Computed values

r2SCAN meta-GGA run on one carbon atom introduced into the amorphous Ta36Si14N50 structure, in one cell, at the most stable site, with nearby atoms Si 1.78, Si 1.81, Ta 2.12, Ta 2.12 Å away, without zero-point energy (remark: not checked against measurements; a learned potential made the glass) finished: solution energy at the most stable site (per atom, from diamond) = 0.11 eV
r2SCAN meta-GGA run on amorphous mixed oxide of indium, gallium and zinc in the atomic proportions 2:1:1, O atom (bonded to 1 In, 1 Ga and 1 Zn at 1.80 to 2.07 Å), defect-free quenched configuration #1 (remark: such values missed their lab check; a learned potential made the glass; the sign means little, as η is near 1) finished: ¹⁷O quadrupolar coupling constant C_Q = 4.16 MHz, quadrupolar asymmetry = 0.90